Simulation summary

DD-r2SCAN run on corundum (aluminum(III) oxide), Hg substitutional on Al, ground-state configuration in each charge state (remark: not checked against measurements) finished: E(1+/0) - E_VBM = 2.51 eV, d(E_T − E_V)/dp, +1/0 level = 6 meV/GPa, pressure derivative of the (+1/0) level depth below the conduction-band minimum = 44 meV/GPa
HSE06 on r2SCAN geometries run on In-Zn-O in the amorphous phase (In:Zn at. ratio 1:1), O atom (bonded to 2 In and 1 Zn; 2.39 Å from the defect) at interstitial H (charge -1; as a hydroxyl; nearest metals Zn at 2.4 Å, Zn at 2.6 Å, Zn at 2.7 Å, Zn at 2.7 Å and Zn at 2.9 Å) (remark: such values missed their lab check; a learned potential made the glass; it may ionize in a larger cell; metals trap two of the electrons, and in HSE06 such forms are almost never as stable as charge +1; includes a lasting rearrangement of the glass) finished: ¹⁷O NMR quadrupolar coupling parameter C_Q = 5.55 MHz